Computed values

At the r2SCAN-D4//ωB97X-D3(BJ) level, gaseous MoCpCl2⁻ (triplet, anion of: dichloro(cyclopentadienyl)molybdenum) shows a ΔE_elec (quintet − triplet) of 0.28 eV.

At the r2SCAN+rVV10//rev-vdW-DF2 level, H* on Rh(211) with 15.0 pre-adsorbed H* per nm² (lateral cell area: 1.07 nm²) (remark: the same calculation in rev-vdW-DF2 missed its lab check on clean surfaces; the slab's lower magnetic state isn't used) shows a formation energy with H2(g) as the reference state of -0.49 eV and an adsorption energy difference from the bare surface (positive if weaker) of 0.19 eV.

At the r²SCAN level, a Zn atom (neighbours O at 1.89, 1.98, 2.05 and 2.13 Å; nearest metal In at 2.83 Å; 2.56 Å from the defect) at interstitial H (charge 0; as H on metal; nearest metals Zn at 1.8 Å, Ga at 2.2 Å, Zn at 2.4 Å, Zn at 2.6 Å and Ga at 2.7 Å) in melt-quenched amorphous InGaZnO4 (quench rate 3 K/ps) (remark: a learned potential made the glass; this form is never the stable one in HSE06) shows a Ns↑ − Ns↓ in the atom's PAW sphere of -0.003 electrons, an α minus β p-electron population in the atom's PAW sphere of -0.003 electrons and a net spin of d character in the atom's projector augmented-wave sphere of 0.002 electrons.

At the rev-vdW-DF2 level, Al(N(CH3)2)2F adsorbed on Al-terminated Al3Ti(110) shows a closest Al(ads)–Ti(surf) contact of 2.70 Å, a minimum Al(ads)-Al(surf) bond distance of 2.71 Å, a closest N(ads)–Al(surf) contact of 2.10 Å, a closest F(ads)–Al(surf) contact of 1.92 Å, a longest intra-adsorbate Al-N bond length of 1.97 Å and a C–N bond length in the adsorbate of 1.48 Å.

According to r²SCAN, polar orthorhombic (Pca21) HfO2 (pinned to the (001) surface mesh of the polar phase at -3% biaxial strain, own lowest-energy film orientation) (remark: not checked against measurements) has a relative energy with respect to the ferroelectric Pca2_1 film of -65.5 meV per formula unit.

According to r2SCAN+rVV10, TaCl5 adsorbed on the clean m-ZrO2(-111) surface (non-dissociative adsorption, θ = 0.75 nm⁻²) has a surface deformation energy of 1.56 eV, an E_def(adsorbate) of 1.61 eV, an interaction energy between the deformed adsorbate and the deformed surface of -6.60 eV, a nonlocal dispersion contribution to the adsorption energy of -0.66 eV, a zero-point vibrational energy difference upon adsorption of 0.02 eV and a highest normal-mode wavenumber of the adsorbate in the harmonic approximation of 376 cm-1.

At the r2SCAN on HSE06 geometries level, the point defect B_C in 4H-SiC (4H polytype, charge +1, spin 1, on the quasi-cubic site of C, about Cs symmetry, nucleus: Si with 3 C at 1.88 to 1.89 Å and 1 B at 1.93 Å, 1.93 Å from the atom with the most spin) (remark: the ground state is unsure) shows a Voronoi spin population of the atom of -0.001 electrons.

According to PBEsol ΔSCF on r2SCAN+rVV10 geometries, an N atom (bonded to 2 C and Si) of intact adsorbed SiH(NMe2)3 on (111)-oriented CoSi2 with a bare surface ending in the atomic planes Si, Co, Si (θ = 0.91 nm⁻²) (remark: its lab check passed, but had no case like this; at best metastable, as a reacted form is lower; the hole is probably overscreened in this small cell; a charge-transfer final state, so the main line may lie higher) has a N 1s core-electron binding energy (CEBE) from EF on a scale anchored to one measured line of 400.14 eV.